Computed values

Compound	System	Method	Remark	Principal ¹⁰¹Ru hyperfine coupling constant of smallest magnitude [MHz]	Principal ¹⁰¹Ru hyperfine coupling constant (intermediate in magnitude) [MHz]	Largest-magnitude principal value of the ¹⁰¹Ru hyperfine tensor [MHz]	Core-polarization contribution to the ¹⁰¹Ru Fermi-contact hyperfine term [MHz]
rutile GeO2	ruthenium-for-germanium substitution, charge +1, spin 3/2, about D2h symmetry, nucleus: Ru with 6 O at 1.91 to 1.94 Å, part of the defect and with the most spin	HSE	transition-metal guests' couplings missed their lab check; the orbital term is left out, and may be large	60.7	65.9	66.8	20.6